* gas-phase reaction ZnMe(NEt2) → Zn(NEt2) + Me: r2SCAN-D4//PBE0-D3(BJ) (remark: the same calculation in ωB97M-V missed its lab check) bond dissociation energy at 298 K (as an enthalpy) 297.6 kJ mol⁻¹
* tungsten disilicide (WSi₂), step edge parallel to [1-10] between (110) terraces, C11b structure, unreconstructed, one layer high, from the vicinal (2 2 -1) surface with terraces 15.6 Å wide, lowest-energy edge termination in PBEsol at midway chemical potentials, whose least coordinated atom is Si with 5 neighbours, with 1 more Si atom per period than the crystal and its terraces would have, for the Si atom with 7 neighbours within 3.13 Å: GGA-PBEsol displacement u_⊥ from the bulk lattice site (normal to the vicinal plane, positive outwards) -0.04 Å, mean signed deviation of bond lengths from their bulk values -1.5 %